First-principles data

DFT-r2SCAN run on Al₈Fe₄Hf (110) surface (I4/mmm, No. 139), 2 Al termination above 2 Al and HfFe₂ finished: work function Φ = 4.49 eV
DFT-HSE06 run on TaZn₂N₃ (Cmc2₁, No. 36), antisite zinc on the nitrogen sublattice (ZnN), at (0, 0.35, 0.86), Wyckoff 4a (remark: further charges may be stable) finished: (1−/0) acceptor level above the valence band = 2.61 eV, (1−/0) acceptor level below the conduction band = 0.88 eV, (2−/1−) double acceptor level above the valence band = 3.43 eV, (2−/1−) double acceptor level below the conduction band = 0.06 eV
DFT-r2SCAN run on LaSi₂P₆ (110) surface (Cmc2₁, No. 36), P termination above 2 P, from the bulk band edges finished: CBM depth below vacuum = 4.06 eV
r2SCAN+rVV10 run on ZnPtBa₂ (R3m, No. 160) finished: exfoliation energy per unit area = 35.4 meV Å⁻², exfoliation energy E_exf = 156 meV per atom, monolayer DOS at EF = 1.00 per eV per atom, single-layer work function Φ = 2.61 eV, overall nucleus-to-nucleus thickness of the 2D sheet = 4.11 Å
r2SCAN+rVV10 with HSE06 band edges run on ZnCuAgSiTe₄ (I-4, No. 82), substitutional magnesium on the copper site (MgCu), at the defect's most favorable μ limit (remark: further charges may be stable) finished: formation energy at the VBM for charge state +1 = 0.40 eV, formation energy at the VBM for charge state 0 = 1.36 eV
DFT-r2SCAN run on Mg₂BaGe₂ (101) surface (I4/mmm, No. 139), a half layer of Ba termination above Mg finished: work function Φ = 2.04 eV
r2SCAN with HSE06 band edges run on Nb₃TiO₆ (R-3, No. 148), substitutional chlorine on the oxygen site (ClO), 18f (0.08, 0.24, 0.17) finished: number of singly occupied orbitals in the +1 charge state = 0.00, number of singly occupied orbitals in the 0 charge state = 1
r2SCAN+rVV10 run on Ge2SeS (R3m), neutral S vacancy, S-rich finished: defect formation enthalpy ΔHf = 2.53 eV
DFT-r2SCAN run on γ′-GaNi₃ (111) surface, GaNi3 termination above GaNi3 finished: shift of the outer Ga atoms toward the vacuum, relative to the slab midplane = 0.09 Å, shift of the outer Ni atoms toward the vacuum, relative to the slab midplane = -0.07 Å
DFT-r2SCAN run on BaLa2O4 (Pnma), (100) surface, ending in half a plane of Ba over O, from the bulk band edges finished: CBM depth below vacuum = 0.04 eV
DFT-r2SCAN run on FeNbSb (100) surface (F-43m, No. 216), a half layer of Fe termination above NbSb finished: work function Φ = 3.62 eV
r2SCAN+rVV10 with HSE06 band edges run on ordered Hg₀.₅Cd₀.₅S (Pmn2₁, No. 31), vacancy on the mercury sublattice (VHg), at the defect's most favorable μ limit (remark: further charges may be stable) finished: formation energy at the VBM for charge state +4 = 0.59 eV, formation energy at the VBM for charge state +2 = 0.77 eV, formation energy at the VBM for charge state +1 = 1.47 eV, formation energy at the VBM for charge state 0 = 1.81 eV, formation energy at the VBM for charge state -2 = 3.19 eV